## InIr2Sc in Fm-3m, cubic, tin atom occupying an indium lattice site, 1 in 8
r²SCAN+SOC results
remark: doubtful: it includes the strain energy of another functional's geometry
substitution energy: 0.3 eV

## InPd2Zn in P4/mmm, tetragonal, cadmium atom occupying an indium lattice site, 1 in 8
r2SCAN results
substitution energy: 0.0 eV

## N3V4 in I4/mmm, tetragonal, titanium atom occupying a vanadium lattice site (5-fold site), 1 in 20
r2SCAN results
substitution energy: -1.2 eV

## Bi2Cs2Pd in C2/c, monoclinic, barium atom occupying a cesium lattice site (18-fold site), 1 in 12
r2SCAN results
substitution energy: -0.2 eV

## NbO8V2W in Cm, monoclinic, chlorine atom occupying an oxygen lattice site (site 4 of 8), 1 in 24
r²SCAN+rVV10 results
remark: doubtful: it includes the strain energy of another functional's geometry
substitution energy: 3.5 eV

## Ag2BaS3SeSn in P1, triclinic, phosphorus atom occupying a selenium lattice site, 1 in 4
r2SCAN results
substitution energy: 1.7 eV

## BN2Zr4 in P21/m, monoclinic, phosphorus atom occupying a nitrogen lattice site, 1 in 8
PET-OMat-S (machine-learned potential) results
substitution energy: 1.9 eV

## ZnSe (zinc selenide) in P42/mnm, tetragonal, antimony atom occupying a selenium lattice site, 1 in 16
r2SCAN results
substitution energy: 2.8 eV

## BiPt2Te3 in P-3m1, trigonal, tin atom occupying a bismuth lattice site, 1 in 6
PBEsol results
substitution energy: -0.2 eV

## Bi4GeTe7 in P-3m1, trigonal, bromine atom occupying a tellurium lattice site (site 3 of 4), 1 in 21
MACE-MPA-0 (machine-learned potential) results
remark: doubtful: it includes the strain energy of another functional's geometry
substitution energy: -0.6 eV

## W2B (ditungsten boride) in I4/mcm, tetragonal, arsenic atom occupying a tungsten lattice site, 1 in 16
HSE06 results
substitution energy: 2.9 eV

## Al2Ga8Zn in Cmmm, orthorhombic, tin atom occupying an aluminum lattice site, 1 in 6
PBEsol results
remark: doubtful: it relaxed to a cell whose proportions differ from the given one's by over 8%
substitution energy: 0.2 eV

## GaVO4 (gallium vanadate) in Cmcm, orthorhombic, tin atom occupying a gallium lattice site, 1 in 6
WC results
remark: doubtful: it includes the strain energy of another functional's geometry
substitution energy: 1.9 eV

## In2RuY6 in P31m, trigonal, zirconium atom occupying an yttrium lattice site (14-fold site), 1 in 18
PET-OMat-S (machine-learned potential) results
substitution energy: 0.1 eV

## pyrite-type palladium pernitride, iridium atom occupying a palladium lattice site, 1 in 16
r²SCAN+rVV10 results
remark: doubtful
substitution energy: 0.2 eV

## MgYZn4 in P6/mmm, hexagonal, aluminum atom occupying a magnesium lattice site, 1 in 6
PBEsol results
substitution energy: 0.1 eV

## ZnWN2 in P63mc, Bi substituting for W, 1 in 8
SG4 results
remark: doubtful: it includes the strain energy of another functional's geometry
substitution energy: 8.2 eV

## NiSiV in P3m1, trigonal, indium atom occupying a silicon lattice site (next to 4 Ni), 1 in 12
r2SCAN results
substitution energy: 1.3 eV

## Ga2GeNa2S6 in Fdd2, orthorhombic, lead atom occupying a germanium lattice site, 1 in 4
r2SCAN results
substitution energy: 1.2 eV

## GeO4Si in Pmmm, orthorhombic, chlorine atom occupying an oxygen lattice site (next to 3 Ge), 1 in 32
HSE06 results
remark: doubtful: it includes the strain energy of another functional's geometry
substitution energy: 8.8 eV

## Ba3Ge4In2 in C2/m, monoclinic, antimony atom occupying a germanium lattice site (next to 3 In), 1 in 12
SevenNet-l3i5 (machine-learned potential) results
substitution energy: -0.4 eV

## Pd3Pt12Ru in P4/mmm, tetragonal, copper atom occupying a platinum lattice site (site 3 of 5), 1 in 24
r2SCAN results
substitution energy: -0.3 eV

## SrMg6Al2 in P4/mmm, Y substituting for Sr, 1 in 4
rev-vdW-DF2 results
remark: doubtful: it includes the strain energy of another functional's geometry
substitution energy: 0.1 eV

## Cd3S2Te2Zn in Pmm2, orthorhombic, iodine atom occupying a tellurium lattice site (next to 2 Cd and 2 Zn), 1 in 8
HSE06 results
substitution energy: 1.2 eV

## N3Ti2W2 in I4/mmm, tetragonal, phosphorus atom occupying a nitrogen lattice site (next to 4 Ti and 2 W), 1 in 15
r2SCAN results
substitution energy: 4.3 eV

## tetradymite-type Sb2SeTe2 in R-3m, Si substituting for Sb, 1 in 14
vdW-DF-C09 results
remark: doubtful: it includes the strain energy of another functional's geometry
substitution energy: 0.7 eV

## stannite Cu2HgS4Sn, germanium atom occupying a tin lattice site, 1 in 4
PBEsol results
substitution energy: 0.1 eV

## Mg2TiIn3S8 in R-3m, Al substituting for Mg, 1 in 4
PBEsol results
substitution energy: 1.1 eV

## AuCoNSr2 in P4/mmm, tetragonal, silver atom occupying a gold lattice site, 1 in 6
PBEsol results
substitution energy: 0.9 eV

## Ti3Al (trititanium aluminide) in Pm-3n, cubic, gallium atom occupying an aluminum lattice site, 1 in 8
PBEsol results
substitution energy: -0.5 eV

## Cu2HgSiSe4 in Pmn21, Te substituting for Hg, 1 in 4
HSE06 results
substitution energy: 2.4 eV

## Cs2H2Pd in I4/mmm, tetragonal, strontium atom occupying a cesium lattice site, 1 in 10
PET-OMat-S (machine-learned potential) results
substitution energy: -0.6 eV